Calculated properties

Within LC-ωPBE-D3(BJ)/SMD//B3LYP-D4, the aqueous cleavage of the Si-Sb bond of Si(OH)3-SbH2 (a cluster model of antimony-doped silicon) by water (3 further explicit waters, in pure water, associative path) (remark: this method missed its lab check) is found to have a reactant-complex free energy at 25 °C, referenced to the free reactants of 11.2 kJ mol⁻¹, a relative Gibbs energy of TS1 (Si-O formation, 25 °C, separated reactants taken as zero) of 60.3 kJ mol⁻¹, a free energy of intermediate 1 (adduct) at 25 °C with respect to the separated reactants of 57.1 kJ mol⁻¹, a Gibbs free energy of TS2 (Si–Sb bond cleavage with H transfer) relative to the separated reactants at 25 °C of 68.5 kJ mol⁻¹, a G_rel of intermediate 2 after bond scission and attachment of a new group to the center (25 °C, reference: separated reactants) of 36.4 kJ mol⁻¹ and a free energy of the third activated complex (H transfer) relative to the sum of the individual reactant free energies at 25 °C of 36.7 kJ mol⁻¹. Within LC-ωPBE-D3(BJ)/SMD//B3LYP-D4, the aqueous oxidation of the Si-Si bond of Si(OH)3-SiH2BH3⁻ (a cluster model of boron-doped silicon) by HO2⁻ (3 further explicit waters, etchant at 1 mol/L, multistep oxidation) (remark: this method missed its lab check; continuum solvation is poor at so high a charge) is found to have a reactant-complex free energy at 25 °C, referenced to the free reactants of 9.4 kJ mol⁻¹, a relative Gibbs energy of TS1 (Si-O formation, 25 °C, separated reactants taken as zero) of 60.3 kJ mol⁻¹, a G_rel of the intermediate (adduct, 25 °C, separated reactants as reference) of 35.4 kJ mol⁻¹, a free energy of the second transition state (Si–O bond forming, Si–Si and O–O bonds breaking, hydrogen transfer) with respect to the isolated reactants at 25 °C of 77.0 kJ mol⁻¹ and a G(product complex) − G(separated reactants) at 25 °C of -538.9 kJ mol⁻¹. the cleavage of the In–N bond by HF in water for the In(NH2)2(NH3)-NHIn(NH2)2(NH3) cluster model of InN (3 further explicit waters, etchant at 1 mol/L, a path on which the metal first binds the new group) was studied in r2SCAN-D4/SMD//B3LYP-D4 (remark: this method missed its lab check; includes the metal's uptake of water; the metal may hold too few waters; forms with a further bridge, which can be much lower, were left out), where its reactant-complex free energy at 25 °C, referenced to the free reactants equals -246.6 kJ mol⁻¹, its relative Gibbs energy of TS1 (In-F formation, 25 °C, separated reactants taken as zero) equals -231.4 kJ mol⁻¹, its ΔG of the intermediate vs. separated reactants (bond intact, new ligand other than H2O on the metal, 25 °C) equals -254.5 kJ mol⁻¹, its Gibbs energy of the In–N cleavage transition state (TS2) at 25 °C measured from the reactants at infinite separation equals -200.8 kJ mol⁻¹ and its G(product complex) − G(separated reactants) at 25 °C equals -226.8 kJ mol⁻¹. H3O⁺-mediated hydrolytic cleavage of the Si-O linkage in Si(CH2Cl)(CH3)2-OSiH3, a cluster model for a silylated oxide or low-k dielectric film, in water (3 further explicit waters, etchant at 1 mol/L, direct path with no adduct) was studied in r2SCAN-D4/SMD//B3LYP-D4 (remark: this method missed its lab check; probably too high, as the hydronium must stay beside the bond), where its reactant-complex free energy at 25 °C, referenced to the free reactants equals 32.9 kJ mol⁻¹, its free-energy level of the transition state relative to the separated reactants, Si-O bond making with Si-O scission and H transfer, 25 °C equals 102.7 kJ mol⁻¹ and its G(product complex) − G(separated reactants) at 25 °C equals 45.4 kJ mol⁻¹. NH4⁺-assisted cleavage by F⁻ of the Si–N bond in a Si(CH3)2(NH2)-NHSiH3 cluster representing SiCN in water (3 further explicit waters, etchant at 1 mol/L, its parts already together, associative path) was studied in ωB97M-V/C-PCM//B3LYP-D4 (remark: this method missed its lab check), where its reactant-complex free energy at 25 °C, referenced to the free reactants equals 28.0 kJ mol⁻¹, its first transition-state free energy with respect to infinitely separated reactants (silicon–fluorine bond formation and hydrogen transfer, 25 °C) equals 76.8 kJ mol⁻¹, its G_rel of the intermediate (adduct, 25 °C, separated reactants as reference) equals 39.9 kJ mol⁻¹ and its G(product complex) − G(separated reactants) at 25 °C equals -22.4 kJ mol⁻¹. Si–Si bond rupture on H₂O attack in aqueous medium (silicon represented by the cluster SiF3–SiH(SiH3)2) (3 further explicit waters, in pure water, associative path) was studied in LC-ωPBE-D3(BJ)/SMD//B3LYP-D4 (remark: this method missed its lab check), where its reactant-complex free energy at 25 °C, referenced to the free reactants equals 22.2 kJ mol⁻¹, its relative Gibbs energy of TS1 (Si-O formation, 25 °C, separated reactants taken as zero) equals 26.7 kJ mol⁻¹, its free energy of intermediate 1 (adduct) at 25 °C with respect to the separated reactants equals 6.6 kJ mol⁻¹, its Gibbs energy at 25 °C of the second transition state, where the silicon–oxygen bond forms, referenced to infinitely separated reactants equals 39.8 kJ mol⁻¹, its G(INT2, adduct) − G(separated reactants) at 25 °C equals 24.9 kJ mol⁻¹ and its Gibbs free energy of TS3 (Si-O bond cleavage and H transfer) relative to the separated reactants at 25 °C equals 37.2 kJ mol⁻¹. Within ωB97M-V/C-PCM//B3LYP-D4, scission of the silicon–oxygen bond of Si(OH)3-OB(OH)2, a cluster model of borosilicate glass, by OH⁻ accompanied by N(CH3)4⁺ in water (3 further explicit waters, etchant at 1 mol/L, its parts already together, associative path) (remark: this method missed its lab check) is found to have a reactant-complex free energy at 25 °C, referenced to the free reactants of -38.3 kJ mol⁻¹, a G_rel of the 1st TS (Si–O formation with 2-fold H transfer, 25 °C, separated reactants as reference) of 13.9 kJ mol⁻¹, a G_rel of the intermediate (adduct, 25 °C, separated reactants as reference) of -16.6 kJ mol⁻¹, a Gibbs energy of the Si–O cleavage transition state (TS2) at 25 °C measured from the reactants at infinite separation of 3.0 kJ mol⁻¹ and a G(product complex) − G(separated reactants) at 25 °C of -39.7 kJ mol⁻¹. Within ωB97M-V/C-PCM//B3LYP-D4, SiGe oxide etching by OH⁻(aq) (cluster Ge(OH)3-OSiH3, Ge-O bond broken) (1 further explicit water, etchant at 1 mol/L, associative path) (remark: this method missed its lab check; with so few waters the separated reactants lie too high, so the etchant seems too reactive) is found to have a reactant-complex free energy at 25 °C, referenced to the free reactants of -40.6 kJ mol⁻¹, a G_rel of the 1st TS (Ge–O formation with 2-fold H transfer, 25 °C, separated reactants as reference) of -18.2 kJ mol⁻¹, a G_rel of the intermediate (adduct, 25 °C, separated reactants as reference) of -70.6 kJ mol⁻¹, a Gibbs energy of the Ge–O cleavage transition state (TS2) at 25 °C measured from the reactants at infinite separation of -46.0 kJ mol⁻¹ and a G(product complex) − G(separated reactants) at 25 °C of -50.9 kJ mol⁻¹. the aqueous reaction in which the HO2⁻ anion oxidizes the silicon–germanium bond of the SiGe model cluster SiF3-Ge(GeH3)3 (3 further explicit waters, etchant at 1 mol/L, multistep oxidation) was studied in LC-ωPBE-D3(BJ)/SMD//B3LYP-D4 (remark: this method missed its lab check), where its reactant-complex free energy at 25 °C, referenced to the free reactants equals 22.3 kJ mol⁻¹, its G_rel of the intermediate (adduct, 25 °C, separated reactants as reference) equals -47.6 kJ mol⁻¹, its G(TS2) − G(separated reactants) at 25 °C (TS2: Ge–O formation, Si–Ge and O–O cleavage, H transfer) equals 7.7 kJ mol⁻¹ and its G(product complex) − G(separated reactants) at 25 °C equals -503.0 kJ mol⁻¹. the aqueous cleavage of the Mo-O bond of MoO2(OH)-OMoO2OH (a cluster model of MoO3) by OH⁻ (3 further explicit waters, etchant at 1 mol/L, hydrolysis) was studied in PBE0-D3(BJ)/SMD//B3LYP-D4 (remark: this method missed its lab check; includes the metal's uptake of water; the metal may hold too few waters; forms with a further bridge, which can be much lower, were left out), where its reactant-complex free energy at 25 °C, referenced to the free reactants equals -87.8 kJ mol⁻¹. the aqueous cleavage of the Si-O bond of Si(CH2SiH3)(OH)2-OSiH3 (a cluster model of a low-k film or a silane's monolayer) by water (helped by H3PO4) (3 further explicit waters, etchant at 1 mol/L, associative path) was studied in ωB97M-V/SMD//B3LYP-D4 (remark: this method missed its lab check), where its reactant-complex free energy at 25 °C, referenced to the free reactants equals 17.8 kJ mol⁻¹, its G_rel of the intermediate (adduct, 25 °C, separated reactants as reference) equals 95.1 kJ mol⁻¹ and its G(product complex) − G(separated reactants) at 25 °C equals 25.9 kJ mol⁻¹. Within ωB97M-V/C-PCM//B3LYP-D4, the reaction SiH3-H + OH⁻ in water with N(CH3)4⁺, breaking the Si-H bond (3 further explicit waters, etchant at 1 mol/L, its parts already together, associative path) (remark: this method missed its lab check) is found to have a reactant-complex free energy at 25 °C, referenced to the free reactants of 26.2 kJ mol⁻¹, a relative Gibbs energy of TS1 (Si-O formation, 25 °C, separated reactants taken as zero) of 33.4 kJ mol⁻¹, a free energy of intermediate 1 (adduct) at 25 °C with respect to the separated reactants of 23.0 kJ mol⁻¹, a G_rel of intermediate 2 after bond scission and attachment of a new group to the center (25 °C, reference: separated reactants) of 31.5 kJ mol⁻¹ and a G(product complex) − G(separated reactants) at 25 °C of -75.5 kJ mol⁻¹. Within ωB97M-V/C-PCM//B3LYP-D4, the cleavage of the Sc–O bond by HF in water for the Sc(OH)2(H2O)-OSc(OH)2(H2O) cluster model of Sc2O3 (3 further explicit waters, etchant at 1 mol/L, a path on which the metal first binds the new group) (remark: this method missed its lab check; includes the metal's uptake of water; the metal may hold too few waters; forms with a further bridge, which can be much lower, were left out) is found to have a reactant-complex free energy at 25 °C, referenced to the free reactants of -114.7 kJ mol⁻¹, a relative Gibbs energy of TS1 (Sc-F formation, 25 °C, separated reactants taken as zero) of -91.8 kJ mol⁻¹, a ΔG of the intermediate vs. separated reactants (bond intact, new ligand other than H2O on the metal, 25 °C) of -151.6 kJ mol⁻¹ and a Gibbs energy of the Sc–O cleavage transition state (TS2) at 25 °C measured from the reactants at infinite separation of -113.3 kJ mol⁻¹. the aqueous cleavage of the Si-O bond of Si(GeH3)3-OH (a cluster model of SiGe) by F⁻ (3 further explicit waters, etchant at 1 mol/L, associative path) was studied in PBE0-D3(BJ)/SMD//B3LYP-D4 (remark: this method missed its lab check), where its reactant-complex free energy at 25 °C, referenced to the free reactants equals 15.3 kJ mol⁻¹, its relative Gibbs energy of TS1 (Si-F formation, 25 °C, separated reactants taken as zero) equals 54.1 kJ mol⁻¹, its G_rel of the intermediate (adduct, 25 °C, separated reactants as reference) equals 36.6 kJ mol⁻¹, its Gibbs free energy ΔG at 25 °C of the second transition state, involving cleavage of the Si–O bond and 2 hydrogen transfers, referenced to infinitely separated reactants equals 88.2 kJ mol⁻¹ and its G(product complex) − G(separated reactants) at 25 °C equals 83.7 kJ mol⁻¹. Within LC-ωPBE-D3(BJ)/SMD//B3LYP-D4, the aqueous cleavage of the Ga-N bond of GaF2(H2O)-NHGa(OH)2(H2O) (a cluster model of GaN) by HCl (3 further explicit waters, etchant at 1 mol/L, its parts already together, a path on which the metal first binds the new group) (remark: this method missed its lab check; includes the metal's uptake of water; the metal may hold too few waters; forms with a further bridge, which can be much lower, were left out) is found to have a reactant-complex free energy at 25 °C, referenced to the free reactants of -27.9 kJ mol⁻¹, a relative Gibbs energy of TS1 (Ga-Cl formation, 25 °C, separated reactants taken as zero) of -7.7 kJ mol⁻¹, a ΔG of the intermediate vs. separated reactants (bond intact, new ligand other than H2O on the metal, 25 °C) of -38.0 kJ mol⁻¹, a Gibbs free energy of TS2 (Ga–N bond cleavage with H transfer) relative to the separated reactants at 25 °C of 31.1 kJ mol⁻¹ and a G(product complex) − G(separated reactants) at 25 °C of -55.8 kJ mol⁻¹. the aqueous cleavage of the Si-O bond of SiF3-OAs(OH)2 (a cluster model of arsenic-doped oxide) by water (helped by H3PO4) (3 further explicit waters, etchant at 1 mol/L, associative path) was studied in LC-ωPBE-D3(BJ)/SMD//B3LYP-D4 (remark: this method missed its lab check), where its reactant-complex free energy at 25 °C, referenced to the free reactants equals 15.2 kJ mol⁻¹. Within r2SCAN-D4/SMD//B3LYP-D4, neutral In–P bond hydrolysis in In(OH)2(H2O)–PH2 (InP cluster model) in water (6 further explicit waters, in pure water, hydrolysis) (remark: this method missed its lab check; includes the metal's uptake of water; the metal may hold too few waters) is found to have a reactant-complex free energy at 25 °C, referenced to the free reactants of -32.4 kJ mol⁻¹, a TS1 Gibbs energy minus the sum of the isolated reactant Gibbs energies (H transfer, T = 25 °C) of 51.8 kJ mol⁻¹, a ΔG(intermediate) vs. separated reactants (bond intact, no new ligand on the metal except H2O, 25 °C) of 2.0 kJ mol⁻¹ and a G(product complex) − G(separated reactants) at 25 °C of 0.9 kJ mol⁻¹. Si–Si bond rupture on H₂O attack in aqueous medium (silicon represented by the cluster Si(SiH3)(OH)2–SiH3) (no further explicit waters, etchant at 1 mol/L, direct path with no adduct) was studied in DLPNO-CCSD(T)/CBS//B3LYP-D4 plus ωB97M-V/SMD solvation (remark: this method missed its lab check), where its reactant-complex free energy at 25 °C, referenced to the free reactants equals 6.9 kJ mol⁻¹, its Gibbs free energy of the TS relative to separated reactants, Si-O formation with Si-Si cleavage and H transfer, at 25 °C equals 148.3 kJ mol⁻¹ and its G(product complex) − G(separated reactants) at 25 °C equals -95.0 kJ mol⁻¹. the aqueous cleavage of the Al-O bond of Al(OH)2(H2O)-OSi(OH)3 (a cluster model of a silicate of Al) by acid hydrolysis with H3O⁺ (3 further explicit waters, etchant at 1 mol/L, hydrolysis) was studied in LC-ωPBE-D3(BJ)/SMD//B3LYP-D4 (remark: this method missed its lab check; includes the metal's uptake of water; the metal may hold too few waters; forms with a further bridge, which can be much lower, were left out), where its reactant-complex free energy at 25 °C, referenced to the free reactants equals -18.3 kJ mol⁻¹ and its G(product complex) − G(separated reactants) at 25 °C equals 6.5 kJ mol⁻¹. Within PBE0-D3(BJ)/SMD//B3LYP-D4, NH4⁺-assisted Si–O cleavage by aqueous HF2⁻ in the Si(OSiH3)(OH)F-OSiH3 model of SiO2 (3 further explicit waters, etchant at 1 mol/L, its parts already together, associative path) (remark: this method missed its lab check) is found to have a reactant-complex free energy at 25 °C, referenced to the free reactants of 20.3 kJ mol⁻¹, a free energy of intermediate 1 (adduct) at 25 °C with respect to the separated reactants of 23.0 kJ mol⁻¹, a G(INT2, adduct) − G(separated reactants) at 25 °C of 33.4 kJ mol⁻¹, a G_rel of the 3rd TS (Si-O bond-breaking step, T = 25 °C, zero at isolated reactants) of 44.8 kJ mol⁻¹ and a G(product complex) − G(separated reactants) at 25 °C of 8.0 kJ mol⁻¹. Within PBE0-D3(BJ)/SMD//B3LYP-D4, N(CH3)4⁺-assisted Si–N cleavage by aqueous OH⁻ in the Si(CH2SiH3)(OH)2-NHSiH3 model of SiCN (3 further explicit waters, etchant at 1 mol/L, its parts already together, associative path) (remark: this method missed its lab check) is found to have a reactant-complex free energy at 25 °C, referenced to the free reactants of -15.4 kJ mol⁻¹, a relative Gibbs energy of TS1 (Si-O formation, 25 °C, separated reactants taken as zero) of 48.1 kJ mol⁻¹, a free energy of intermediate 1 (adduct) at 25 °C with respect to the separated reactants of 25.5 kJ mol⁻¹, a ΔG of TS2 vs. separated reactants (H transfer, 25 °C) of 50.8 kJ mol⁻¹, a G(INT2, adduct) − G(separated reactants) at 25 °C of 47.9 kJ mol⁻¹ and a G_rel of the 3rd TS (Si-N bond-breaking step, T = 25 °C, zero at isolated reactants) of 55.8 kJ mol⁻¹. Within ωB97M-V/C-PCM//B3LYP-D4, the aqueous cleavage of the Si-H bond of Si(CH3)3-H (a cluster model of hydrogen-rich SiC or SiCO) by F⁻ (3 further explicit waters, etchant at 1 mol/L, associative path) (remark: this method missed its lab check) is found to have a reactant-complex free energy at 25 °C, referenced to the free reactants of 38.5 kJ mol⁻¹, a relative Gibbs energy of TS1 (Si-F formation, 25 °C, separated reactants taken as zero) of 100.2 kJ mol⁻¹, a free energy of intermediate 1 (adduct) at 25 °C with respect to the separated reactants of 94.7 kJ mol⁻¹, a Gibbs energy of the Si–H cleavage transition state (TS2) at 25 °C measured from the reactants at infinite separation of 104.3 kJ mol⁻¹, a G_rel of intermediate 2 after bond scission and attachment of a new group to the center (25 °C, reference: separated reactants) of 82.3 kJ mol⁻¹ and a free energy of the third activated complex (H transfer) relative to the sum of the individual reactant free energies at 25 °C of 87.4 kJ mol⁻¹. Within ωB97M-V/SMD//B3LYP-D4, H3O⁺-assisted hydrolytic cleavage of the Ge–O linkage of Ge(OH)3-OSiH3 (a molecular model of SiGe oxide) in water (6 further explicit waters, etchant at 1 mol/L, associative path) (remark: this method missed its lab check; probably too high, as the hydronium must stay beside the bond) is found to have a reactant-complex free energy at 25 °C, referenced to the free reactants of 21.0 kJ mol⁻¹, a relative Gibbs energy of TS1 (Ge-O formation, 25 °C, separated reactants taken as zero) of 37.7 kJ mol⁻¹, a free energy of intermediate 1 (adduct) at 25 °C with respect to the separated reactants of 37.7 kJ mol⁻¹, a G(INT2, adduct) − G(separated reactants) at 25 °C of 40.5 kJ mol⁻¹, a Gibbs free energy of the third transition state (Ge–O cleavage with 2 H transfers) relative to the separated reactants at 25 °C of 47.2 kJ mol⁻¹ and a G(product complex) − G(separated reactants) at 25 °C of 26.8 kJ mol⁻¹. Within ωB97M-V/C-PCM//B3LYP-D4, the aqueous cleavage of the W-O bond of WO2(OH)-OWO2OH (a cluster model of WO3) by OH⁻ (6 further explicit waters, etchant at 1 mol/L, hydrolysis) (remark: this method missed its lab check; includes the metal's uptake of water; the metal may hold too few waters; forms with a further bridge, which can be much lower, were left out) is found to have a reactant-complex free energy at 25 °C, referenced to the free reactants of -168.5 kJ mol⁻¹, a transition-state Gibbs energy with respect to the separated reactants (W–O scission, 25 °C) of -132.9 kJ mol⁻¹ and a G(product complex) − G(separated reactants) at 25 °C of -139.5 kJ mol⁻¹. the aqueous cleavage of the Si-N bond of Si(OH)2F-NHSiH3 (a cluster model of silicon nitride) by H3PO4 with H3O⁺ (3 further explicit waters, etchant at 1 mol/L, its parts already together, associative path) was studied in LC-ωPBE-D3(BJ)/SMD//B3LYP-D4 (remark: this method missed its lab check), where its reactant-complex free energy at 25 °C, referenced to the free reactants equals 24.1 kJ mol⁻¹, its relative Gibbs energy of TS1 (Si-O formation, 25 °C, separated reactants taken as zero) equals 27.0 kJ mol⁻¹, its G_rel of the intermediate (adduct, 25 °C, separated reactants as reference) equals 2.9 kJ mol⁻¹, its Gibbs free energy ΔG at 25 °C of the second transition state, involving cleavage of the Si–N bond and 2 hydrogen transfers, referenced to infinitely separated reactants equals 24.4 kJ mol⁻¹ and its G(product complex) − G(separated reactants) at 25 °C equals -40.1 kJ mol⁻¹. the cleavage of the Si–O bond by H3PO4 in water for the Si(OSiH3)(OH)2-OSiH3 cluster model of SiO2 (6 further explicit waters, etchant at 1 mol/L, associative path) was studied in ωB97M-V/C-PCM//B3LYP-D4 (remark: this method missed its lab check), where its reactant-complex free energy at 25 °C, referenced to the free reactants equals 34.9 kJ mol⁻¹, its relative Gibbs energy of TS1 (Si-O formation, 25 °C, separated reactants taken as zero) equals 78.5 kJ mol⁻¹, its free energy of intermediate 1 (adduct) at 25 °C with respect to the separated reactants equals 64.5 kJ mol⁻¹, its ΔG of TS2 vs. separated reactants (H transfer, 25 °C) equals 77.2 kJ mol⁻¹, its G(INT2, adduct) − G(separated reactants) at 25 °C equals 64.1 kJ mol⁻¹ and its G_rel of the 3rd TS (Si-O bond-breaking step, T = 25 °C, zero at isolated reactants) equals 80.5 kJ mol⁻¹. the aqueous cleavage of the Si-O bond of Si(OH)3-OAl(OH)2(H2O) (a cluster model of a silicate of Al) by water (helped by H3PO4) (3 further explicit waters, etchant at 1 mol/L, associative path) was studied in r2SCAN-D4/SMD//B3LYP-D4 (remark: this method missed its lab check; includes the metal's uptake of water; the metal may hold too few waters; forms with a further bridge, which can be much lower, were left out), where its reactant-complex free energy at 25 °C, referenced to the free reactants equals -41.1 kJ mol⁻¹, its first transition-state free energy with respect to infinitely separated reactants (silicon–oxygen bond formation and hydrogen transfer, 25 °C) equals 27.1 kJ mol⁻¹, its free energy of intermediate 1 (adduct) at 25 °C with respect to the separated reactants equals 23.6 kJ mol⁻¹, its ΔG of TS2 vs. separated reactants (H transfer, 25 °C) equals 36.8 kJ mol⁻¹, its G(INT2, adduct) − G(separated reactants) at 25 °C equals 12.3 kJ mol⁻¹ and its G_rel of the 3rd TS (Si-O bond-breaking step, T = 25 °C, zero at isolated reactants) equals 21.2 kJ mol⁻¹. Si–N bond cleavage in the silicon nitride cluster model Si(NH2)F2-NHSiH3 by HF with H3PO4 in aqueous solution (3 further explicit waters, etchant at 1 mol/L, its parts already together, associative path) was studied in r2SCAN-D4/SMD//B3LYP-D4 (remark: this method missed its lab check), where its reactant-complex free energy at 25 °C, referenced to the free reactants equals 25.3 kJ mol⁻¹, its free energy of intermediate 1 (adduct) at 25 °C with respect to the separated reactants equals -45.9 kJ mol⁻¹, its relative Gibbs energy of TS2 at 25 °C (forming Si–F bond, 2 H transfers, separated reactants = 0) equals -5.8 kJ mol⁻¹, its G(INT2, adduct) − G(separated reactants) at 25 °C equals -42.3 kJ mol⁻¹, its Gibbs free energy change at 25 °C from the separated reactants to the third transition state (2 H transfers) equals -43.7 kJ mol⁻¹ and its relative Gibbs energy of intermediate 3 (adduct, 25 °C, separated reactants = 0) equals -104.1 kJ mol⁻¹. the aqueous-phase peroxyacetic acid oxidation of the Si-H bond in a SiH(GeH3)(OH)-H cluster representing SiGe (3 further explicit waters, etchant at 1 mol/L, multistep oxidation) was studied in ωB97M-V/SMD//B3LYP-D4 (remark: this method missed its lab check), where its reactant-complex free energy at 25 °C, referenced to the free reactants equals 18.4 kJ mol⁻¹, its free energy of intermediate 1 (adduct) at 25 °C with respect to the separated reactants equals 66.7 kJ mol⁻¹, its G(INT2, adduct) − G(separated reactants) at 25 °C equals 31.6 kJ mol⁻¹, its Gibbs energy of the third transition state relative to the separated reactants (H-O forms, Si-H breaks, O-O breaks and 3 H transfers, 25 °C) equals 105.9 kJ/mol and its G(product complex) − G(separated reactants) at 25 °C equals -431.0 kJ mol⁻¹. Within ωB97M-V/C-PCM//B3LYP-D4, H2F3⁻-mediated Si–N bond breaking in the Si(OH)3-NHSi(OH)3 cluster model of silicon nitride in water (3 further explicit waters, etchant at 1 mol/L, associative path) (remark: this method missed its lab check) is found to have a reactant-complex free energy at 25 °C, referenced to the free reactants of 11.0 kJ mol⁻¹, a first transition-state free energy with respect to infinitely separated reactants (silicon–fluorine bond formation and hydrogen transfer, 25 °C) of 40.6 kJ mol⁻¹, a G_rel of the intermediate (adduct, 25 °C, separated reactants as reference) of -0.9 kJ mol⁻¹, a Gibbs free energy of TS2 (Si–N bond cleavage with H transfer) relative to the separated reactants at 25 °C of 9.4 kJ mol⁻¹ and a G(product complex) − G(separated reactants) at 25 °C of -49.8 kJ mol⁻¹. Within ωB97M-V/C-PCM//B3LYP-D4, the reaction of the HF2⁻ anion with Zr(OH)F2–OZr(OH)3 (model compound for ZrO2) that cleaves the Zr–O linkage in water (3 further explicit waters, etchant at 1 mol/L, a path on which the metal first binds the new group) (remark: this method missed its lab check; includes the metal's uptake of water; the metal may hold too few waters; forms with a further bridge, which can be much lower, were left out) is found to have a reactant-complex free energy at 25 °C, referenced to the free reactants of -115.3 kJ mol⁻¹, a first transition-state free energy with respect to infinitely separated reactants (zirconium–fluorine bond formation and hydrogen transfer, 25 °C) of -115.2 kJ mol⁻¹, a Gibbs energy change at 25 °C from the separated reactants to the first intermediate (bond uncleaved, metal bearing a new group other than water) of -194.7 kJ mol⁻¹, a Gibbs energy of the second transition state relative to the separated reactants (Zr-F forms, Zr-O breaks and H transfer, 25 °C) of -168.7 kJ/mol, a ΔG of the second intermediate vs. separated reactants (bond intact, new ligand other than H2O on the metal, 25 °C) of -227.8 kJ mol⁻¹ and a G_rel of the 3rd TS (Zr-O bond-breaking step, T = 25 °C, zero at isolated reactants) of -186.6 kJ mol⁻¹. Within ωB97M-V/C-PCM//B3LYP-D4, Si-O bond breaking by H2F3⁻ in the water-solvated Si(CH3)2(OH)-OSi(OH)3 cluster model of a low-permittivity organosilicate (3 further explicit waters, etchant at 1 mol/L, associative path) (remark: this method missed its lab check) is found to have a reactant-complex free energy at 25 °C, referenced to the free reactants of 1.0 kJ mol⁻¹, a first transition-state free energy with respect to infinitely separated reactants (silicon–fluorine bond formation and hydrogen transfer, 25 °C) of 68.4 kJ mol⁻¹, a G_rel of the intermediate (adduct, 25 °C, separated reactants as reference) of 62.4 kJ mol⁻¹, a Gibbs energy of the Si–O cleavage transition state (TS2) at 25 °C measured from the reactants at infinite separation of 65.8 kJ mol⁻¹ and a G(product complex) − G(separated reactants) at 25 °C of 2.1 kJ mol⁻¹.